Simulation summary

formula  space group  case  method  strain component in the direction normal to (110) [%]
Ag2ZnSnS4  I-42m, no. 121  under biaxial strain of -1.5% in the (110) plane  GGA-PBEsol  1.591
ScMn5Sn2C2  I4/mmm, no. 139  under biaxial strain of +1.5% in the (110) plane  GGA-PBE  -1.726
Mg2CdZnSe4  P4/mmm, no. 123  under biaxial strain of -2.25% in the (110) plane  r²SCAN  1.624
LiMg6InO8  P4/mmm  -0.75% biaxial strain in the (110) plane  GGA-PBE  0.366